DFT results

[r2SCAN+rVV10] Na2CeSn3Se6 (sodium cerium tin selenide) (C2/m, No. 12), recoil-free γ-ray resonance absorption by tin-119: average isomer shift relative to CaSnO3 or SnO2 = 3.81 mm/s
[r2SCAN meta-GGA] BaNiNpS3 (Cmcm): principal EFG component Vzz at the Ba site = -4.61 ×10²¹ V/m², Ba-site field-gradient asymmetry parameter = 0.46, magnitude of CQ(Ba) = 26.3 MHz, Ba NQR frequency ν_NQR (highest line) = 13.6 MHz, principal EFG component Vzz at the Ni site = -1.96 ×10²¹ V/m², Ni-site field-gradient asymmetry parameter = 0.41
[r2SCAN meta-GGA] Ba-In-Sn compound Ba3In2Sn9 (Immm, No. 71): wavelength at the reflectance minimum = 460 nm, reflectance at the dip = 60 %
[r2SCAN meta-GGA] Fe-Zn compound FeZn8 (Immm, No. 71): formation energy per atom = 0.02 eV/atom
[r2SCAN meta-GGA] Y-Mg-Rh compound Y3MgRh8 (R3m, No. 160): L* value = 85, a* (CIELAB colour) = 1, b* value = 5, CIELAB chroma C* = 5
[r2SCAN+SOC] KTlCu2Br4 (potassium thallium copper bromide) (I222, No. 23): valence-band spin splitting = 0.00 meV, linear-in-k valence-band spin-splitting parameter = 0.05 eV Å, conduction-band spin splitting = 240 meV, spin-splitting coefficient α for conduction electrons = 1.3 eV Å
[r2SCAN+U shifted to the HSE06 gap] Co2Li6OF11 (P1, No. 1): 589 nm refractive index along an indicatrix axis inclined at 17° to a = 1.58, n (λ = 589 nm, E at 30° to b) = 1.59, RI at 589 nm (44° from the c axis) = 1.90
[HSE06 hybrid DFT] Cs2LaPuS4 (cesium lanthanum plutonium sulfide) (P2/m, No. 10): calculated Eg^dir = 2.12 eV
[r2SCAN meta-GGA] Ag3GaSe3 (silver gallium selenide) (P21/c, No. 14): principal EFG component Vzz at the Ga site = -5.29 ×10²¹ V/m², Ga-site field-gradient asymmetry parameter = 0.37, magnitude of CQ(Ga) = 21.9 MHz, Ga NQR frequency ν_NQR (highest line) = 11.2 MHz
[r2SCAN meta-GGA] Cu-Au-Al compound CuAuAl (C2/m, No. 12): bare conduction-electron plasma energy Ep = 6.97 eV, lowest bare plasma energy over all polarisations = 6.34 eV, lowest plasmon energy = 12.36 eV, localized surface plasmon resonance quality factor −ε1/ε2 at 633 nm = 1.2, solar-weighted absorptance of an optically thick sample = 26 %, visible light transmittance of a 10 nm film = 34 %
[r2SCAN+U] ZnFeO5P (Cc, No. 9): ρ_calc = 4.17 g/cm3
[r2SCAN+rVV10] Ba3Se2S (P-3m1, No. 164): bulk modulus K = 42 GPa
[r2SCAN meta-GGA] Na2BaSr2Sn2 (R-3m): energy separation between the two highest valence bands = 0.00 eV
[r2SCAN+U+rVV10] NiH2P2O6·6H2O (P21/c, No. 14): magnetization M = 0.07 μB per atom
[r2SCAN+rVV10] In2ZrF6 (indium zirconium fluoride) (P-3m1, No. 164): mean atoms-in-molecules (AIM) charge on In = 0.87 e, mean atoms-in-molecules (AIM) charge on Zr = 2.89 e, mean atoms-in-molecules (AIM) charge on F = -0.77 e
[r2SCAN meta-GGA] Zr6RuTe2 (zirconium ruthenium telluride) (P-62m, No. 189): mean Bader atomic volume of zirconium = 18.0 Å³, mean Bader atomic volume of ruthenium = 26.8 Å³, mean Bader atomic volume of tellurium = 30.2 Å³
[r2SCAN meta-GGA] Sc-Ni-Cu compound Sc2NiCu3 (R-3m, No. 166): mean atoms-in-molecules (AIM) charge on Sc = 1.50 e, mean atoms-in-molecules (AIM) charge on Ni = -0.87 e, mean atoms-in-molecules (AIM) charge on Cu = -0.71 e
[r2SCAN meta-GGA] Ti-V-Tc compound TiVTc2 (Fm-3m, No. 225): Ti 3d electron count per atom (filled states) = 2.9, normalized first moment of the occupied Ti 3d projected density of states about EF = -2.05 eV, V 3d electron count per atom (filled states) = 3.8, normalized first moment of the occupied V 3d projected density of states about EF = -2.06 eV, Tc 4d electron count per atom (filled states) = 6.2, normalized first moment of the occupied Tc 4d projected density of states about EF = -2.36 eV
[r2SCAN meta-GGA] Ag4AuIn (Cmmm): bare conduction-electron plasma energy Ep = 8.11 eV, lowest bare plasma energy over all polarisations = 7.47 eV, localized surface plasmon resonance quality factor −ε1/ε2 at 633 nm = 2.5, solar-weighted absorptance of an optically thick sample = 16 %, visible light transmittance of a 10 nm film = 39 %, bandwidth of hyperbolic dispersion = 0.00 eV
[r2SCAN meta-GGA] Hf-Ir-Zn compound Hf3Ir2Zn (Cmmm, No. 65): DOS(EF) = 0.62 per eV per atom
[r2SCAN+rVV10] RbKAgCl3 (rubidium potassium silver chloride) (P21/m, No. 11): principal EFG component Vzz at the Rb site = 2.94 ×10²¹ V/m², Rb-site field-gradient asymmetry parameter = 0.37, magnitude of CQ(Rb) = 9.49 MHz, Rb NQR frequency ν_NQR (highest line) = 4.85 MHz, principal EFG component Vzz at the K site = 0.43 ×10²¹ V/m², K-site field-gradient asymmetry parameter = 0.98
[r2SCAN+U] Na2NiPO4F (P21/c, No. 14): CBM effective mass = 49.00 mₑ
[r2SCAN meta-GGA] LaNb8O14 (lanthanum niobium oxide) (Pbam, No. 55): C11 = 257 GPa, C12 = 156 GPa, C13 = 135 GPa, C22 = 347 GPa, C23 = 140 GPa, C33 = 378 GPa
[r2SCAN+rVV10] C14H16CuN6S2 (Cmc21, No. 36): ∂Eg/∂p = -150 meV/GPa, calculated volume deformation potential of the band gap aV = 1.84 eV, calculated direct band gap deformation potential ∂Eg,dir/∂ln V = 1.84 eV, inverse volume compressibility = 12.3 GPa
[r2SCAN meta-GGA] Sc2MoRh5B2 (P4/mbm): plasma energy ħω_p = 3.62 eV, Fermi velocity vF (rms) = 3.31 ×10⁵ m/s, interconnect figure of merit ρλ = 13.3 ×10⁻¹⁶ Ω m², lowest plasma frequency ωp = 2.08 eV, maximum plasma frequency = 5.54 eV, ρ0λ along the best axis = 6.11 ×10⁻¹⁶ Ω m²
[r2SCAN meta-GGA] KCd2Zn2P3 (potassium cadmium zinc phosphide) (R-3m, No. 166): ε″ (interband, 3 eV) = 9.6, ε″ (interband, 5 eV) = 10
[r2SCAN+rVV10 shifted to the HSE06 gap] LaTe2O5Br (I4/mmm, No. 139): photon energy hν at the 1 per micron onset of direct absorption = 3.55 eV, calculated absorption onset energy minus bandgap = 0.08 eV, photon energy hν at the 10 per micron onset of direct absorption = 3.96 eV, direct contribution to the absorption coefficient at 589 nm = 0.00 per μm, ideal solar conversion efficiency of a 0.5 micron thick PV cell without phonon-assisted absorption = 0.9 %
[r2SCAN+rVV10] HfNa2Te2S (C2/m, No. 12): principal EFG component Vzz at the Hf site = 3.34 ×10²¹ V/m², Hf-site field-gradient asymmetry parameter = 0.31, magnitude of CQ(Hf) = 272 MHz, Hf NQR frequency ν_NQR (highest line) = 57.7 MHz, principal EFG component Vzz at the Te site = -9.01 ×10²¹ V/m², Te-site field-gradient asymmetry parameter = 0.34
[r2SCAN meta-GGA] W-Ni-Pt compound WNi4Pt4 (I4/mmm, No. 139): C11 = 363 GPa, C12 = 153 GPa, C13 = 211 GPa, C33 = 364 GPa, C44 = 123 GPa, C66 = 64.5 GPa
[r2SCAN+rVV10] Y7RuI12 (yttrium ruthenium iodide) (R-3, No. 148): principal EFG component Vzz at the Ru site = 13.4 ×10²¹ V/m², Ru-site field-gradient asymmetry parameter = 0.00, magnitude of CQ(Ru) = 149 MHz, Ru NQR frequency ν_NQR (highest line) = 44.8 MHz
[r2SCAN meta-GGA] Ti-Cu-Ga compound TiCuGa2 (P4/mmm, No. 123): optical absorption per unit volume of a small spherical particle in water between 400 and 700 nm = 13 μm²/μm³, optical absorption per unit volume of a small spherical particle in water between 700 and 1350 nm = 6.6 μm²/μm³
[r2SCAN+SOC] Ra2NO6H3 (P-62m, No. 189): valence-band spin splitting = 0.00 meV, conduction-band spin splitting = 0.00 meV